Relaxed structures from a DFT study of these cases:
- an O vacancy with added Cl near the interface of amorphous HfO2 on amorphous InGaZnO4
- an O vacancy near the interface of amorphous HfO2 on amorphous InGaZnO4

They can include metastable forms and reference structures, such as a clean host or a free molecule. Learned potentials proposed many of the starting structures, and made any amorphous part.

A periodic cell (ClGa20Hf40In20O159Zn20, charge +2, net moment 1 μB), relaxed in HSE06:
260
Lattice="11 0 0 0 11 0 0 0 26.3517" pbc="T T T"
O 7.793 1.023 0.067
O 5.931 8.4 0.095
In 1.631 9.317 0.23
O 5.142 0.053 0.458
O 4.211 5.736 0.452
O 3.33 8.29 0.72
Ga 0.824 4.312 0.768
In 9.412 2.151 0.919
O 10.294 5.558 0.851
Zn 5.223 1.985 1.039
O 0.138 7.965 1.112
O 7.572 9.738 1.534
Zn 6.954 7.519 1.565
O 7.14 5.414 1.712
In 4.791 9.546 1.829
In 9.651 9.572 1.878
O 0.713 10.291 1.86
In 1.859 1.028 1.951
O 1.774 5.384 2.002
Zn 7.235 0.548 2.112
O 0.809 2.863 2.066
O 3.64 2.122 2.221
Ga 8.95 5.496 2.265
In 3.573 6.595 2.288
O 8.766 7.445 2.283
O 6.615 2.388 2.385
Ga 0.598 6.787 2.462
O 9.233 0.822 2.635
O 9.215 3.64 2.656
O 5.325 7.728 2.767
O 3.183 10.431 2.843
Zn 2.89 3.735 2.92
Zn 6.147 4.182 2.88
O 1.925 7.816 3.16
O 5.829 10.819 3.426
O 4.462 4.849 3.451
O 10.424 5.923 3.625
Ga 1.605 9.609 3.584
Zn 4.222 0.915 3.731
In 0.092 3.867 3.822
Zn 8.128 2.447 3.87
O 10.285 9.295 3.926
O 1.22 0.586 4.111
O 7.688 5.974 4.514
In 9.118 7.6 4.517
In 10.197 0.369 4.603
O 1.979 4.021 4.626
In 5.817 7.169 4.717
O 3.702 6.829 4.916
Ga 6.839 10.361 4.862
O 7.292 8.634 4.984
O 6.774 3.265 5.059
O 8.184 0.656 5.234
O 10.23 2.616 5.203
O 3.761 1.687 5.423
O 2.073 9.418 5.441
In 3.656 4.826 5.534
Ga 7.286 4.811 5.886
In 2.047 0.593 6.092
Zn 5.453 2.137 6.098
Ga 3.031 8.005 6.112
O 5.668 5.624 6.284
O 6.019 0.065 6.366
O 9.952 7.489 6.45
O 10.984 10.726 6.496
O 4.774 8.458 6.715
Zn 0.422 8.773 6.741
Ga 10.695 3.02 6.941
Ga 7.784 0.949 7.093
O 0.117 4.734 7.427
O 8.377 4.879 7.38
O 1.863 7.401 7.377
Ga 4.91 10.115 7.487
O 1.049 1.888 7.622
O 3.352 4.485 7.555
Ga 9.816 6.069 7.556
O 6.529 2.221 7.722
Zn 5.605 6.967 7.704
O 3.183 10.712 7.703
O 9.252 2.136 7.762
Zn 1.797 5.579 8.058
O 8.506 10.588 8.108
In 10.455 0.367 8.429
O 7.26 7.271 8.659
O 0.659 9.518 8.84
In 7.896 3.432 8.909
O 5.798 10.361 9.06
Zn 2.112 2.212 9.166
Ga 4.274 4.491 9.231
Ga 2.433 9.969 9.238
O 4.617 6.378 9.254
O 10.341 6.65 9.302
In 7.644 9.16 9.267
Zn 5.605 1.383 9.432
O 4.01 2.65 9.529
O 3.708 8.853 9.923
O 6.214 4.427 9.998
O 2.484 5.375 10.092
Ga 10.993 8.287 10.052
O 2.28 0.422 10.31
O 7.306 1.906 10.274
O 10.221 0.872 10.406
In 6.45 6.534 10.491
Ga 3.255 7.108 10.493
O 9.163 3.92 10.554
O 9.379 9.001 10.618
Ga 9.758 5.641 10.738
O 1.435 2.71 10.965
Ga 4.997 9.844 10.985
O 1.486 7.855 11.072
O 6.564 8.738 11.082
In 8.451 0.617 11.347
O 5.168 0.661 11.283
Zn 0.761 0.559 11.551
In 3.501 1.794 11.572
Ga 1.828 4.372 11.6
O 8.303 6.388 11.561
Zn 6.888 3.283 11.672
O 4.661 6.704 11.849
O 0.117 5.183 11.9
O 3.624 3.877 12.067
In 10.038 3.204 12.399
In 8.723 8.408 12.548
O 4.282 9.392 12.649
O 0.53 9.955 12.661
O 8.146 2.161 12.847
Ga 4.574 5.175 12.827
Ga 1.218 8.291 12.95
O 6.309 4.493 13.107
O 8.339 10.493 13.053
O 10.954 1.554 13.207
Zn 5.617 8.162 13.196
O 10.536 7.47 13.345
O 2.877 1.053 13.419
O 2.142 6.701 13.54
O 1.365 3.942 13.57
Zn 7.896 5.742 13.553
O 7.311 7.562 13.746
O 9.519 4.583 13.969
Zn 10.464 10.724 14.003
Hf 0.357 5.71 14.106
Zn 3.429 10.278 14.09
Hf 1.569 2.143 14.452
Hf 7.712 0.984 14.578
O 4.313 5.377 14.656
O 5.864 2.221 14.791
O 2.051 8.838 14.814
O 4.792 8.234 15.053
Hf 5.785 4.157 15.283
Hf 3.159 7.022 15.364
O 9.23 10.94 15.486
O 0.876 0.358 15.6
O 7.418 5.243 15.633
O 8.6 2.386 15.73
O 6.364 10.941 15.698
O 0.203 2.923 15.843
O 2.95 2.53 15.944
O 1.736 5.596 15.92
O 10.287 6.056 15.883
Hf 9.37 4.252 16.143
O 3.849 10.606 16.063
Hf 4.764 1.409 16.356
Hf 5.623 9.284 16.533
Hf 1.425 9.679 16.621
Hf 10.235 1.277 16.717
O 7.479 8.354 16.665
O 5.179 6.935 16.813
O 10.881 8.371 17.041
O 5.303 3.505 17.068
O 2.512 7.857 17.212
Hf 7.18 6.424 17.389
Hf 1.796 3.446 17.471
Hf 0.608 6.46 17.454
O 10.856 4.304 17.704
O 8.375 4.798 17.851
Hf 9.047 9.061 17.897
O 10.371 10.686 17.955
O 5.59 1.151 18.136
O 0.918 1.818 18.246
O 9.248 2.073 18.327
O 2.312 10.332 18.262
O 5.118 9.404 18.531
O 3.234 2.512 18.614
O 2.024 5.289 18.609
O 7.827 10.502 18.576
O 8.198 7.392 18.815
Cl 5.5 5.757 19.06
Hf 5.228 3.018 19.201
O 10.512 6.179 19.215
Hf 3.253 8.608 19.196
Hf 9.614 3.9 19.353
Hf 2.298 0.941 19.574
Hf 9.409 0.549 19.695
O 1.409 7.899 19.701
Hf 6.107 10.87 19.78
O 9.8 9.037 19.913
O 7.009 3.091 20.067
Hf 1.18 5.82 20.398
O 0.366 0.299 20.55
O 4.763 1.332 20.474
O 0.348 4.014 20.618
Hf 9.147 7.035 20.599
O 2.865 10.045 20.613
O 8.662 5.076 20.672
O 9.584 2.281 20.814
O 4.305 3.923 20.832
O 3.943 7.589 20.779
O 7.825 0.199 20.953
Hf 0.561 9.239 21.103
O 2.22 2.038 21.332
O 5.826 9.719 21.464
O 10.917 7.111 21.695
Hf 0.31 2.25 21.883
Hf 7.487 3.814 21.9
Hf 4.328 5.754 21.875
O 7.88 7.806 21.924
O 6.277 5.436 22.105
O 2.227 5.898 22.088
Hf 4.093 2.341 22.316
Hf 3.973 9.233 22.364
O 9.958 9.633 22.509
Hf 7.776 9.781 22.454
O 1.886 8.728 22.582
O 3.984 0.231 22.844
O 6.096 2.601 22.914
O 8.436 5.287 23.222
O 4.873 7.417 23.207
O 8.672 2.763 23.318
O 3.941 4.302 23.29
O 0.532 0.81 23.439
O 0.361 3.378 23.542
Hf 1.275 7.025 23.521
Hf 7.038 6.747 23.601
O 8.413 0.072 24.032
O 7.098 8.79 24.103
O 3.184 2.084 24.282
Hf 9.651 4.235 24.408
Hf 10.294 10.432 24.41
O 6.041 0.311 24.534
O 10.776 6.053 24.52
Hf 7.212 1.99 24.603
O 3.768 9.302 24.552
O 2.708 6.457 24.737
Hf 4.055 0.264 24.902
O 5.699 5.771 24.886
O 0.469 8.631 24.89
Hf 1.166 2.01 25.029
Hf 3.966 4.303 25.277
Hf 4.384 7.415 25.402
O 8.18 6.582 25.451
O 5.457 2.982 25.735
O 8.175 3.559 25.703
Hf 7.17 10.019 25.807
O 10.721 0.756 25.906
Hf 9.968 7.265 25.928
O 9.207 9.277 25.915
O 10.707 3.251 26.001
O 2.191 3.664 26.03
O 2.306 0.405 26.138
Zn 6.949 5.003 26.195

A periodic cell (ClGa20Hf40In20O159Zn20, charge +2, net moment 1 μB), relaxed in HSE06:
260
Lattice="11 0 0 0 11 0 0 0 26.3517" pbc="T T T"
O 7.794 1.012 0.065
O 5.931 8.391 0.094
In 1.631 9.306 0.232
O 5.14 0.044 0.458
O 4.212 5.727 0.456
O 3.331 8.28 0.723
Ga 0.826 4.304 0.768
In 9.408 2.147 0.918
O 10.293 5.549 0.851
Zn 5.222 1.976 1.042
O 0.138 7.958 1.112
O 7.569 9.731 1.534
Zn 6.954 7.511 1.564
O 7.139 5.407 1.712
In 4.791 9.54 1.832
In 9.651 9.57 1.875
O 0.714 10.285 1.859
In 1.86 1.022 1.953
O 1.774 5.381 2
Zn 7.235 0.543 2.11
O 0.813 2.86 2.068
O 3.641 2.116 2.223
Ga 8.949 5.491 2.266
In 3.572 6.589 2.292
O 8.768 7.441 2.278
O 6.62 2.385 2.38
Ga 0.598 6.783 2.464
O 9.236 0.812 2.627
O 9.216 3.634 2.656
O 5.326 7.723 2.767
O 3.182 10.424 2.845
Zn 2.889 3.727 2.924
Zn 6.144 4.178 2.883
O 1.923 7.812 3.163
O 5.828 10.818 3.424
O 4.459 4.847 3.452
O 10.422 5.919 3.625
Ga 1.602 9.605 3.586
Zn 4.218 0.907 3.735
In 0.092 3.865 3.822
Zn 8.125 2.446 3.87
O 10.288 9.296 3.924
O 1.221 0.587 4.109
O 7.687 5.98 4.51
In 9.118 7.603 4.513
In 10.198 0.372 4.599
O 1.979 4.022 4.628
In 5.816 7.177 4.719
O 3.701 6.834 4.919
Ga 6.841 10.367 4.86
O 7.294 8.64 4.982
O 6.767 3.271 5.052
O 8.184 0.667 5.226
O 10.228 2.619 5.203
O 3.757 1.686 5.423
O 2.071 9.421 5.443
In 3.654 4.831 5.535
Ga 7.283 4.817 5.88
In 2.044 0.596 6.097
Zn 5.446 2.143 6.097
Ga 3.032 8.011 6.117
O 5.666 5.629 6.282
O 6.019 0.076 6.359
O 9.955 7.499 6.444
O 10.983 10.736 6.492
O 4.777 8.469 6.711
Zn 0.425 8.784 6.738
Ga 10.691 3.03 6.939
Ga 7.783 0.965 7.087
O 0.117 4.744 7.418
O 8.373 4.891 7.372
O 1.864 7.413 7.384
Ga 9.815 6.077 7.546
Ga 4.916 10.125 7.485
O 1.044 1.898 7.624
O 3.351 4.488 7.556
O 6.524 2.232 7.717
Zn 5.607 6.974 7.699
O 3.187 10.716 7.709
O 9.245 2.152 7.761
Zn 1.797 5.588 8.056
O 8.51 10.604 8.099
In 10.455 0.383 8.427
O 7.254 7.284 8.659
O 0.671 9.546 8.838
In 7.88 3.45 8.903
O 5.806 10.369 9.053
Zn 2.097 2.242 9.172
Ga 4.274 4.501 9.232
O 4.603 6.4 9.241
O 10.33 6.668 9.287
In 7.641 9.177 9.254
Ga 2.445 9.992 9.255
Zn 5.597 1.376 9.434
O 4.004 2.652 9.525
O 6.199 4.454 9.998
Ga 10.983 8.306 10.026
O 3.712 8.885 9.978
O 2.48 5.389 10.083
O 2.275 0.454 10.316
O 7.282 1.938 10.278
O 10.21 0.899 10.404
O 9.154 3.948 10.536
In 6.436 6.565 10.495
Ga 3.252 7.121 10.486
O 9.378 9.022 10.603
Ga 9.748 5.669 10.731
O 1.379 2.742 10.958
O 1.471 7.87 11.044
O 6.595 8.758 11.09
Ga 5.014 9.826 11.055
O 5.169 0.647 11.294
In 8.432 0.636 11.328
Zn 0.752 0.581 11.546
In 3.511 1.797 11.566
Ga 1.827 4.392 11.591
O 8.293 6.406 11.559
Zn 6.91 3.326 11.683
O 4.654 6.725 11.833
O 0.116 5.214 11.883
O 3.627 3.874 12.017
In 10.086 3.21 12.342
In 8.666 8.431 12.523
O 4.332 9.389 12.739
O 0.555 9.983 12.662
O 8.174 2.197 12.823
Ga 4.601 5.162 12.763
Ga 1.179 8.302 12.912
O 8.337 10.521 13.035
O 6.319 4.53 13.118
O 10.966 1.568 13.212
O 10.5 7.495 13.33
Zn 5.598 8.144 13.349
O 2.889 1.079 13.419
O 2.105 6.745 13.511
O 1.375 3.967 13.554
Zn 7.915 5.733 13.551
O 7.312 7.556 13.77
O 9.553 4.57 13.948
Zn 10.452 10.732 13.985
Hf 0.337 5.733 14.088
Zn 3.407 10.31 14.117
Hf 1.573 2.17 14.445
O 4.25 5.42 14.549
Hf 7.729 1.065 14.554
O 5.898 2.358 14.833
O 2.054 8.858 14.832
Hf 3.126 7.038 15.322
O 4.814 8.191 15.256
Hf 5.722 4.317 15.383
O 9.225 10.958 15.457
O 6.379 0.027 15.649
O 0.888 0.357 15.606
O 7.494 5.216 15.604
O 8.643 2.386 15.743
O 0.223 2.918 15.848
O 2.957 2.573 15.94
O 1.727 5.617 15.895
O 10.286 6.062 15.883
Hf 9.404 4.24 16.125
O 3.88 10.663 16.06
Hf 4.792 1.49 16.338
Hf 5.638 9.433 16.539
Hf 1.401 9.67 16.63
Hf 10.245 1.261 16.709
O 5.258 6.18 16.714
O 7.407 8.322 16.7
O 10.873 8.35 17.049
O 5.299 3.453 17.127
O 2.525 7.832 17.219
Hf 7.233 6.363 17.376
Hf 1.803 3.427 17.486
Hf 0.62 6.449 17.454
O 10.873 4.294 17.706
O 8.4 4.76 17.85
Hf 9.03 9.03 17.905
O 10.365 10.658 17.939
O 5.573 1.085 18.133
O 0.92 1.795 18.247
O 9.257 2.046 18.332
O 2.314 10.307 18.26
O 5.119 9.345 18.524
O 3.231 2.491 18.633
O 2.037 5.276 18.61
O 7.812 10.476 18.561
O 8.216 7.366 18.827
Cl 5.529 5.75 19.064
Hf 5.231 2.976 19.219
O 10.521 6.157 19.222
Hf 3.247 8.585 19.194
Hf 9.632 3.87 19.354
Hf 2.297 0.914 19.572
Hf 9.414 0.522 19.69
O 1.402 7.883 19.7
Hf 6.104 10.837 19.785
O 9.793 9.03 19.913
O 7.019 3.071 20.071
Hf 1.188 5.802 20.398
O 0.372 0.274 20.544
O 4.782 1.307 20.489
O 0.363 3.99 20.616
Hf 9.152 7.007 20.605
O 2.877 10.026 20.611
O 8.675 5.047 20.674
O 9.598 2.251 20.814
O 4.312 3.908 20.837
O 3.934 7.556 20.777
O 7.824 0.173 20.942
Hf 0.556 9.219 21.106
O 2.229 2.011 21.334
O 5.827 9.688 21.466
O 10.921 7.097 21.698
Hf 0.32 2.228 21.885
Hf 7.486 3.801 21.901
Hf 4.323 5.736 21.888
O 7.887 7.788 21.928
O 6.278 5.427 22.098
O 2.221 5.875 22.098
Hf 4.094 2.321 22.323
Hf 3.972 9.216 22.366
O 9.959 9.618 22.51
Hf 7.781 9.763 22.453
O 1.887 8.711 22.581
O 3.988 0.211 22.847
O 6.097 2.588 22.917
O 8.435 5.274 23.224
O 4.871 7.401 23.209
O 8.671 2.75 23.317
O 3.94 4.282 23.297
O 0.537 0.792 23.44
O 0.362 3.361 23.541
Hf 1.275 7.01 23.525
Hf 7.038 6.735 23.603
O 8.413 0.059 24.029
O 7.097 8.777 24.102
O 3.184 2.064 24.283
Hf 9.653 4.22 24.405
Hf 10.295 10.419 24.413
O 6.04 0.299 24.536
O 10.774 6.04 24.522
Hf 7.212 1.978 24.603
O 3.764 9.286 24.555
O 2.709 6.441 24.741
Hf 4.054 0.247 24.906
O 5.698 5.758 24.887
O 0.469 8.618 24.891
Hf 1.167 1.997 25.032
Hf 3.967 4.293 25.285
Hf 4.384 7.403 25.407
O 8.177 6.575 25.452
O 5.459 2.972 25.737
O 8.177 3.548 25.703
Hf 7.17 10.008 25.807
O 10.72 0.746 25.904
Hf 9.966 7.253 25.93
O 9.207 9.267 25.916
O 10.709 3.241 26.002
O 2.193 3.651 26.032
O 2.305 0.393 26.14
Zn 6.951 4.992 26.197

A periodic cell (ClGa20Hf40In20O159Zn20, charge +1), relaxed in HSE06:
260
Lattice="11 0 0 0 11 0 0 0 26.3517" pbc="T T T"
O 7.78 0.995 0.067
O 5.922 8.381 0.097
In 1.63 9.295 0.217
O 5.132 0.037 0.459
O 4.198 5.712 0.45
O 3.325 8.268 0.724
Ga 0.83 4.296 0.767
In 9.397 2.132 0.903
O 10.299 5.542 0.858
Zn 5.223 1.967 1.034
O 0.137 7.95 1.11
O 7.568 9.715 1.534
Zn 6.954 7.496 1.557
O 7.137 5.39 1.718
In 4.791 9.524 1.822
In 1.864 1.01 1.94
In 9.652 9.56 1.867
O 0.718 10.274 1.854
O 1.773 5.372 2.004
Zn 7.232 0.527 2.104
O 0.833 2.855 2.073
O 3.645 2.105 2.218
Ga 8.949 5.48 2.266
In 3.572 6.576 2.284
O 8.766 7.427 2.279
O 6.62 2.371 2.379
Ga 0.597 6.773 2.459
O 9.236 0.805 2.623
O 9.221 3.624 2.654
O 5.328 7.708 2.765
O 3.187 10.415 2.839
Zn 2.885 3.713 2.923
Zn 6.146 4.161 2.895
O 1.921 7.801 3.164
O 5.831 10.803 3.423
O 4.457 4.831 3.453
O 10.424 5.911 3.627
Ga 1.61 9.596 3.577
Zn 4.226 0.897 3.726
In 0.095 3.857 3.82
Zn 8.132 2.431 3.862
O 10.284 9.287 3.918
O 1.225 0.577 4.103
O 7.694 5.97 4.51
In 9.124 7.592 4.513
In 10.204 0.359 4.596
O 1.978 4.012 4.63
In 5.822 7.166 4.717
O 3.709 6.825 4.913
Ga 6.846 10.357 4.859
O 6.774 3.266 5.041
O 7.299 8.63 4.981
O 8.191 0.656 5.223
O 10.233 2.607 5.2
O 3.767 1.679 5.414
O 2.086 9.417 5.433
In 3.655 4.823 5.533
Ga 7.292 4.806 5.881
In 2.054 0.585 6.087
Zn 5.456 2.133 6.096
Ga 3.042 8.005 6.109
O 5.676 5.621 6.279
O 6.024 0.068 6.355
O 9.96 7.487 6.445
O 10.993 10.718 6.489
O 4.788 8.456 6.707
Zn 0.432 8.769 6.747
Ga 10.702 3.02 6.936
Ga 7.797 0.954 7.087
O 0.125 4.734 7.416
O 8.387 4.878 7.369
O 1.869 7.402 7.365
O 3.356 4.488 7.55
Ga 4.926 10.111 7.485
O 1.056 1.884 7.608
Ga 9.826 6.071 7.557
O 6.546 2.229 7.706
Zn 5.62 6.962 7.704
O 3.195 10.706 7.699
O 9.261 2.138 7.761
Zn 1.803 5.584 8.065
O 8.525 10.584 8.083
In 10.468 0.365 8.425
O 7.274 7.273 8.653
O 0.68 9.521 8.837
In 7.902 3.443 8.909
O 5.828 10.367 9.042
Zn 2.113 2.224 9.155
Ga 4.282 4.487 9.235
O 4.622 6.379 9.241
Ga 2.452 9.976 9.244
O 10.361 6.66 9.293
In 7.669 9.164 9.259
Zn 5.618 1.38 9.426
O 4.019 2.632 9.479
O 3.734 8.868 9.926
O 6.224 4.445 9.993
O 2.474 5.399 10.063
Ga 0.017 8.295 10.061
O 2.276 0.432 10.308
O 7.304 1.932 10.277
O 10.223 0.872 10.396
O 9.177 3.942 10.541
In 6.459 6.559 10.499
Ga 3.267 7.12 10.491
O 9.401 9.004 10.608
Ga 9.771 5.664 10.74
O 1.402 2.728 10.932
Ga 5.028 9.828 11.009
O 1.511 7.881 11.079
O 6.601 8.751 11.069
O 5.179 0.65 11.267
In 8.451 0.641 11.343
Zn 0.757 0.557 11.554
In 3.511 1.778 11.553
Ga 1.84 4.378 11.569
O 8.319 6.41 11.559
Zn 6.933 3.336 11.686
O 4.667 6.723 11.82
O 3.663 3.866 11.908
O 0.144 5.209 11.882
In 10.098 3.224 12.373
In 8.73 8.431 12.547
Ga 4.615 5.136 12.714
O 4.327 9.396 12.677
O 0.527 9.961 12.668
O 8.186 2.206 12.826
Ga 1.233 8.307 12.982
O 8.348 10.524 13.041
O 6.338 4.56 13.098
O 10.98 1.564 13.2
O 10.544 7.477 13.347
Zn 5.621 8.181 13.309
O 2.904 1.064 13.41
O 1.414 3.944 13.53
Zn 7.929 5.748 13.57
O 2.151 6.727 13.554
O 7.329 7.578 13.751
O 9.583 4.588 13.95
Zn 10.443 10.742 13.996
Hf 0.401 5.719 14.106
Zn 3.455 10.284 14.118
Hf 1.593 2.155 14.451
O 4.149 5.291 14.462
Hf 7.724 1.105 14.574
O 2.087 8.843 14.817
O 5.934 2.387 14.86
O 4.778 8.314 15.168
Hf 5.691 4.409 15.41
Hf 3.266 6.95 15.371
O 9.217 10.974 15.469
O 6.373 0.042 15.649
O 0.885 0.35 15.6
O 7.531 5.222 15.59
O 8.674 2.406 15.745
O 0.249 2.928 15.841
O 2.963 2.578 15.937
O 1.775 5.578 15.948
O 10.343 6.069 15.882
Hf 9.39 4.28 16.133
O 3.854 10.703 16.068
Hf 4.805 1.529 16.337
O 5.276 6.152 16.522
Hf 5.616 9.457 16.525
Hf 1.455 9.665 16.591
Hf 10.255 1.276 16.72
O 7.357 8.332 16.689
O 10.905 8.377 17.043
O 5.284 3.47 17.143
O 2.575 7.823 17.226
Hf 7.09 6.365 17.351
Hf 1.795 3.447 17.472
Hf 0.645 6.471 17.461
O 10.852 4.285 17.716
O 8.355 4.772 17.846
Hf 9.007 9.025 17.878
O 10.319 10.673 17.952
O 5.577 1.104 18.137
O 0.916 1.795 18.232
O 9.236 2.049 18.334
O 2.307 10.304 18.261
O 5.1 9.361 18.527
O 3.218 2.5 18.629
O 2.022 5.272 18.634
O 7.789 10.463 18.564
O 8.178 7.383 18.799
Hf 5.217 2.999 19.212
O 10.501 6.163 19.206
Hf 3.239 8.589 19.191
Hf 9.584 3.878 19.336
Cl 5.591 5.76 19.267
Hf 2.288 0.922 19.562
Hf 9.387 0.519 19.683
O 1.393 7.869 19.687
Hf 6.084 10.843 19.78
O 9.783 9.022 19.902
O 7.002 3.036 20.087
Hf 1.151 5.788 20.405
O 0.343 0.28 20.545
O 4.741 1.297 20.48
O 0.326 3.984 20.623
Hf 9.117 7.014 20.558
O 2.828 10.024 20.618
O 8.645 5.051 20.676
O 9.56 2.254 20.818
O 4.279 3.874 20.85
O 3.922 7.597 20.8
O 7.806 0.159 20.947
Hf 0.548 9.213 21.085
O 2.203 2.006 21.333
O 5.809 9.691 21.474
O 10.901 7.091 21.687
Hf 4.338 5.733 21.831
Hf 0.291 2.219 21.87
Hf 7.49 3.776 21.901
O 7.867 7.77 21.924
O 2.231 5.882 22.079
O 6.265 5.373 22.17
Hf 4.078 2.317 22.312
Hf 3.954 9.202 22.359
Hf 7.762 9.745 22.447
O 9.943 9.61 22.507
O 1.863 8.708 22.585
O 3.964 0.203 22.849
O 6.088 2.561 22.919
O 8.446 5.261 23.23
O 4.866 7.387 23.208
O 8.666 2.731 23.327
O 3.933 4.289 23.283
O 0.524 0.783 23.439
O 0.35 3.348 23.541
Hf 1.266 7 23.505
Hf 7.038 6.711 23.606
O 8.399 0.043 24.032
O 7.095 8.758 24.107
O 3.181 2.067 24.289
Hf 9.65 4.209 24.409
Hf 10.286 10.408 24.399
O 6.031 0.28 24.535
O 10.774 6.028 24.524
Hf 7.201 1.96 24.598
O 3.751 9.276 24.559
O 2.693 6.443 24.74
Hf 4.045 0.239 24.896
O 5.697 5.751 24.902
O 0.458 8.61 24.888
Hf 1.157 1.991 25.022
Hf 3.962 4.279 25.262
Hf 4.375 7.387 25.395
O 8.178 6.555 25.464
O 5.46 2.965 25.733
O 8.176 3.527 25.712
Hf 7.165 9.991 25.802
O 10.707 0.74 25.901
Hf 9.967 7.242 25.927
O 9.203 9.255 25.918
O 10.709 3.233 26.009
O 2.188 3.646 26.024
O 2.296 0.384 26.135
Zn 6.942 4.967 26.203
